Computed values

Crystal  Symmetry  Method  Remark  Result
PdNi2  P-3m1  PBEsol  doubtful  N(E) within ~0.2 eV of EF 1.679 states/eV per atom; MAE (positive for easy axis) 0.101 meV atom⁻¹; uniaxial magnetocrystalline anisotropy constant Ku (positive for easy axis) 1.352 MJ/m³
orthorhombic Al1 Fe14 Sn1  Cmmm  PBEsol+DMFT  -  largest lasting magnetic moment of any d shell in the paramagnetic regime 2.133 μ_B; maximum short-time (τ = 0) d-shell moment 2.496 μ_B